{"formula": "bixbyite In2O3", "sg": "Ia-3", "case": "interstitial N, net spin 2 μB at charge +1 and 1 μB at charge 0", "xc": "HISS + one-dimensional multiphonon theory with HSE06 coupling", "remark": "other routes probably dominate; such values missed their lab check badly, and real capture can be far faster", "direct multiphonon electron capture cross-section at 300 K, charge state +1 [cm²]": 1.8e-17}
{"formula": "MgO", "case": "vanadium-for-Mg substitution, spin state with total moment 2 μB for defect charge +1 and 3 μB for defect charge 0", "xc": "r²SCAN + one-dimensional multiphonon theory with HSE06 coupling", "remark": "the carrier changes its orbital on the way; from an extrapolated curve; other routes probably dominate; such values missed their lab check badly, and real capture can be far faster", "direct multiphonon electron capture cross-section at 300 K, charge state +1 [cm²]": 4.5e-20, "direct NMP hole capture cross section, 300 K, charge state 0 [cm²]": 1.7e-24}
{"formula": "4H-SiC", "sg": "P6₃mc, #186", "case": "F–vacancy defect pair (Fᵢ–v_Si), Si(h) site, total magnetization 0 μ_B (q = +1) and 1 μ_B (q = 0)", "xc": "HISS + one-dimensional multiphonon theory with HSE06 coupling", "remark": "the same atoms are lower as another defect; the spin is unsure; such values missed their lab check badly, and real capture can be far faster", "direct NMP hole capture cross section, 300 K, charge state 0 [cm²]": 1.8e-14}
{"formula": "beta-Si₃N₄", "case": "P–Ge defect pair (PSi–GeSi), spin-polarized, total moment 0 μB at charge state -1 and 1 μB at charge state -2, not the lowest-energy structure but a metastable one at charge state -2", "xc": "DD-r²SCAN + one-dimensional multiphonon theory with HSE06 coupling", "remark": "it has rearranged away from the named sites; one charge is never the lowest (negative U); such values missed their lab check badly, and real capture can be far faster", "direct multiphonon electron capture cross-section at 300 K, charge state -1 [cm²]": 3.9e-17}
{"formula": "monoclinic HfO2", "sg": "P21/c", "case": "La on Hf's site next to Zr on Hf's site, net spin 2 μB at charge +1 and 1 μB at charge 0", "xc": "HSE06 + one-dimensional multiphonon theory", "remark": "the host also self-traps holes; from an extrapolated curve; such values missed their lab check badly, and real capture can be far faster", "direct NMP hole capture cross section, 300 K, charge state 0 [cm²]": 4.1e-16, "direct NMP hole capture cross section, 150 K, charge state 0 [cm²]": 5.1e-17, "direct NMP hole capture cross section, 450 K, charge state 0 [cm²]": 1.2e-15, "direct multiphonon hole capture coefficient at 300 K for the defect in charge state 0 [cm³/s]": 2.7e-09, "Ea of the hole-capture cross-section σp(T) around 300 K (initial charge state q = 0) [eV]": 0.08}
{"formula": "alpha-quartz SiO2", "sg": "P3221", "case": "Al on Si's site next to C on Si's site, net spin 2 μB at charge +1 and 1 μB at charge 0", "xc": "DD-r²SCAN + one-dimensional multiphonon theory with HSE06 coupling", "remark": "the carrier changes its orbital on the way; from an extrapolated curve; near or past the s-wave limit, so it only shows fast capture; such values missed their lab check badly, and real capture can be far faster", "direct NMP hole capture cross section, 300 K, charge state 0 [cm²]": 9.1e-15}
{"formula": "monoclinic Ga₂O₃", "case": "vacancy–Ca defect pair (VO–CaGa), 3 Ga around the O site (mean 1.91 Å) and 6 O around the Ga site (mean 2.00 Å), M = 0 μ_B for charge +1, 1 μ_B for charge 0", "xc": "HSE06 + one-dimensional multiphonon theory", "remark": "one charge is never the lowest (negative U); one vibration describes it poorly; the host also self-traps holes; other routes probably dominate; such values missed their lab check badly, and real capture can be far faster", "direct NMP hole capture cross section, 300 K, charge state 0 [cm²]": 1.6e-22, "direct NMP hole capture cross section, 150 K, charge state 0 [cm²]": 1.4e-23, "direct NMP hole capture cross section, 450 K, charge state 0 [cm²]": 1.5e-21, "direct multiphonon hole capture coefficient at 300 K for the defect in charge state 0 [cm³/s]": 9.8e-16, "Ea of the hole-capture cross-section σp(T) around 300 K (initial charge state q = 0) [eV]": 0.13}
{"formula": "Si", "case": "S–C defect pair (SSi–CSi), spin state with total moment 1 μB for defect charge +1 and 0 μB for defect charge 0", "xc": "DD-r²SCAN + one-dimensional multiphonon theory with HSE06 coupling", "remark": "other routes probably dominate; such values missed their lab check badly, and real capture can be far faster", "direct multiphonon electron capture cross-section at 300 K, charge state +1 [cm²]": 2.3e-21}
{"formula": "rutile SnO₂", "sg": "P4₂/mnm, #136", "case": "Ag-for-Sn substitution (AgSn), spin state with total moment 1 μB for defect charge 0 and 2 μB for defect charge -1", "xc": "DD-r²SCAN + one-dimensional multiphonon theory with HSE06 coupling", "remark": "such values missed their lab check badly, and real capture can be far faster", "direct multiphonon electron capture cross-section at 300 K, charge state 0 [cm²]": 1.2e-20}
{"formula": "monoclinic InGaZnO₄", "sg": "P2/m, #10", "case": "vacancy–Al defect pair (VIn–AlZn), cation-ordered structure, In site coordinated by 6 O, average distance 2.19 Å, total magnetic moment 2 μB for q = 0 and 1 μB for q = -1", "xc": "DD-r²SCAN + one-dimensional multiphonon theory with HSE06 coupling", "remark": "one charge is never the lowest (negative U); the same atoms are lower as another defect; the spin is unsure; from an extrapolated curve; such values missed their lab check badly, and real capture can be far faster", "direct multiphonon electron capture cross-section at 300 K, charge state 0 [cm²]": 1.2e-18}
{"formula": "GaN", "case": "Ca–Be defect pair (CaGa–BeGa), spin state with total moment 1 μB for defect charge -1 and 0 μB for defect charge -2", "xc": "HSE06 + one-dimensional multiphonon theory", "remark": "the pair isn't bound at some charges; depends on where the coupling is taken; such values missed their lab check badly, and real capture can be far faster", "direct multiphonon electron capture cross-section at 300 K, charge state -1 [cm²]": 6.7e-22, "direct multiphonon electron capture cross-section at 150 K, charge state -1 [cm²]": 5.1e-23, "direct multiphonon electron capture cross-section at 450 K, charge state -1 [cm²]": 5.1e-21, "Cn (300 K, direct multiphonon capture, defect charge q = -1 before capture) [cm³/s]": 1.7e-14, "Eσ for electron capture near 300 K, initial charge state q = -1 [eV]": 0.12}
{"formula": "HfZrO4", "sg": "Pc", "case": "Sc on Hf's site next to a vacancy of O, on the O site with 2 Hf + 2 Zr neighbours at a mean 2.19 Å, net spin 1 μB at charge -2 and 0 μB at charge -3, in a metastable form at charge -3", "xc": "r²SCAN + one-dimensional multiphonon theory with HSE06 coupling", "remark": "the pair isn't bound at some charges; one charge would lose its carrier to a band; such values missed their lab check badly, and real capture can be far faster", "direct multiphonon electron capture cross-section at 300 K, charge state -2 [cm²]": 2.4e-23}